First-principles data

DFT (PBEsol) predicts that O₇STi₃Zr (Cm, no. 8) has a computed VBM–CBM gap of 1.81 eV.

r2SCAN meta-GGA gives the (101̄0) facet of ordered In₀.₅Al₀.₅As (P3̄m1, no. 164) (10.0-Å-thick slab) a computed VBM–CBM gap of 0.00 eV.

r2SCAN meta-GGA gives the (110) facet of Al₂CoCu (P4/mmm, no. 123) (4.0-Å-thick slab) a computed VBM–CBM gap of 0.00 eV.

HSE06@PBE predicts that In2AlGaO6 (Cm) has a computed VBM–CBM gap of 3.05 eV.